DFT results

Ga2AlP3 (space group Pmm2) by DFT (PBEsol) → volume 20 Å³/atom
SrC6 (space group R-3m) by DFT (r2SCAN) → volume 11 Å³/atom
WSiO4 (space group I41md) by DFT (r2SCAN) → volume 9 Å³/atom
CsAlTe2 (space group C2) by PET-OMAD-S (machine-learned potential) (remark: doubtful) → volume 44 Å³/atom